Compound	Symmetry	System	Functional	Remark	Result
SrPt₃Si₂	P6/mmm	-	vdW-DF2	without LO-TO splitting	ω_max(Γ) 293 cm-1
Mg6Au2Pd	P-3m1	-	DFT-r2SCAN	-	density of states within about 0.2 eV of the Fermi energy 0.285 states/eV per atom
RbCs₂P	Fm3̄m	-	DFT-PBEsol	-	calculated E_gap 0.66 eV
RbYIn2F6	R3	at 6 GPa	DFT-r2SCAN	-	lowest zone-center optical phonon frequency (negative if imaginary) 66.46 cm-1
layered LiRhO₂	-	-	WC	-	calculated lowest direct bandgap 1.360 eV
Mn₂CoZn	P4mm	+1.5% biaxial strain in the (100) plane, other dimensions held	rev-vdW-DF2	-	magnetic moment per atom 1.73 μB per atom
Ti₂Pt	I4/mmm	-	EAM (force field)	-	bulk modulus B0 148 GPa
ordered Mg₀.₈Zn₀.₂Se	I4̄m2	-	WC	-	cell volume per atom 25.7 A^3/atom
LiLa₂AuO₂Te₂	P4̄m2	on the lattice of LiLa2AuO2Se2	DFT-PBEsol	-	lowest zone-center optical phonon frequency (negative if imaginary) 50.32 cm-1
rocksalt SrO	-	-2.4% uniaxial strain along [111]	DFT-PBEsol	-	E(ε) − E(0) 4.220 meV atom⁻¹; stress along the uniaxial loading direction (positive for tension) -3.147 GPa
Zn3SSe2	P31m	-	PET-MAD-S 1.6 (machine-learned potential)	-	formation energy from the elements -0.91 eV per atom
KMgP	P4/nmm	-	DFT (LDA)	doubtful: it includes the strain energy of another functional's geometry	formation energy from the elements -0.70 eV per atom
BeZn₄S₄Te	R3m	-2.4% uniaxial strain along [11-20]	DFT-r2SCAN	-	lowest zone-center optical phonon frequency (negative if imaginary) 37.12 cm-1
CsCl-type RuAl	-	-	DFT (LDA)	-	density of states within about 0.4 eV of the Fermi energy 0.738 states/eV per atom
MnPd2In	Fm-3m	+1.5% biaxial strain in the (001) plane	DFT (LDA)	-	magnetic moment per atom 1.00 μB per atom
ordered ZrS₀.₅Se₀.₅Te	P3m1	-	rMS-RPBEl	-	density of states within about 0.2 eV of the Fermi energy 0.166 states/eV per atom